Calculated properties

| Formula | Symmetry | Functional | Result | measured |
|---|---|---|---|---|
| alpha-hafnium | - | PBEsol + SOC | resistivity at 300 K (a) 35 μΩ cm; resistivity at 300 K (c) 32 μΩ cm | resistivity 32 μΩ cm (hexagonal, single crystal, in the basal plane, 273 K), resistivity 32.7 μΩ cm (hexagonal, single crystal, along c, 273 K) |
| Rb2SeCl6 | Fm-3m | r²SCAN+rVV10 | rms displacement along one axis at 298 K (Rb) 0.169 Å; rms displacement along one axis at 298 K (Se) 0.124 Å; rms displacement along one axis at 298 K (Cl) 0.161 Å | - |